{"formula": "Pt4SnGe3Se4", "sg": "P1, triclinic", "xc": "PET-OMat-S (machine-learned potential)", "shear modulus (Hill average) [GPa]": 57.09, "Young's modulus (Hill average) [GPa]": 145.9, "highest zone-centre vibration of the computed cell [cm⁻¹]": 229.5, "energy of mixing from PtSnSe and PtGeSe in the Pca21 structure [meV/atom]": 14.82, "Poisson's ratio (Hill average)": 0.278, "longitudinal speed of sound in a polycrystal [km/s]": 4.286}
{"formula": "Pd12In3Sn", "sg": "P4/mmm, tetragonal", "case": "V_In[0] defect (site 1 of 2), 32-atom cell, from the pure elements", "xc": "PET-OMAD-S (machine-learned potential)", "formation energy [eV]": 3.59}
{"formula": "In3AlN2P2", "sg": "Pmm2, orthorhombic", "case": "P_Al[0] defect, 32-atom cell", "xc": "BEEF-vdW", "density of states within about 0.4 eV of the Fermi level [states/eV per atom]": 0.096}
{"formula": "Ti2Ag", "sg": "I4/mmm", "case": "Pt substituting for Ti, 1 in 18", "xc": "r2SCAN meta-GGA", "lattice constant a [Å]": 2.857, "lattice constant c [Å]": 12.41, "mean distance from the doped site to its 12 nearest neighbours [Å]": 2.858, "change in volume per atom [%]": -1.116}